* ZrO2 (P42/nmc): GLLB-SC (remark: doubtful) directional harmonic mean hole mass ⟨1/mh*⟩⁻¹ 2.047 mₑ
* Mg3ZnS3Se (Pmm2), ε_biax = -2% in the (001) plane: WC (remark: doubtful) directional harmonic mean hole mass ⟨1/mh*⟩⁻¹ 0.843 mₑ
* HfZr2GeO8 (Imm2): DFT-PBE directional harmonic mean hole mass ⟨1/mh*⟩⁻¹ 1.897 mₑ
* WMoSe3Te (P3m1), -1.5% uniaxial strain along [11-20]: GLLB-SC (remark: doubtful) directional harmonic mean hole mass ⟨1/mh*⟩⁻¹ 1.310 mₑ
* In3Ga3WO12 (R3): revTPSS directional harmonic mean hole mass ⟨1/mh*⟩⁻¹ 5.452 mₑ
* PdSe2, atomically thin sheet: WC directional harmonic mean hole mass ⟨1/mh*⟩⁻¹ 1.041 mₑ
* SbNbC2, sheet, -1.2% uniaxial strain in its plane, at right angles to a shortest lattice vector: DFT-PBEsol directional harmonic mean hole mass ⟨1/mh*⟩⁻¹ 0.635 mₑ, strain energy 1.510 meV/atom, σ2D (uniaxial, tensile positive) -1.572 N/m
* ScGe2SbTe5 (P3m1): DFT (LDA) directional harmonic mean hole mass ⟨1/mh*⟩⁻¹ 0.107 mₑ
* Si3N2O3 (Cmc21): DFT-PBEsol (remark: doubtful) directional harmonic mean hole mass ⟨1/mh*⟩⁻¹ 1.543 mₑ
* Sc2InGaO6 (P-3m1): DFT-PBEsol directional harmonic mean hole mass ⟨1/mh*⟩⁻¹ 0.685 mₑ
* GeSi15 (Amm2), ε_biax = +1.5% in the (010) plane: revTPSS directional harmonic mean hole mass ⟨1/mh*⟩⁻¹ 0.221 mₑ
* GaAlO3 (R32), ε_biax = -2.4% in the (11-20) plane: DFT-PBEsol (remark: doubtful) directional harmonic mean hole mass ⟨1/mh*⟩⁻¹ 1.637 mₑ
* Ca2LaTaO6 (Pmm2), P = 2 GPa: mBJ (remark: doubtful) directional harmonic mean hole mass ⟨1/mh*⟩⁻¹ 3.876 mₑ
* HfTi2SiO8 (Pmmm): DFT-PBE directional harmonic mean hole mass ⟨1/mh*⟩⁻¹ 2.365 mₑ
* NbVO5 (Cm), ε_biax = -2.4% in the (001) plane: DFT-PBE (remark: doubtful) directional harmonic mean hole mass ⟨1/mh*⟩⁻¹ 2.138 mₑ
* SiO2 (P1), ε_biax = +2% in the (001) plane: DFT (LDA) (remark: doubtful) directional harmonic mean hole mass ⟨1/mh*⟩⁻¹ 4.759 mₑ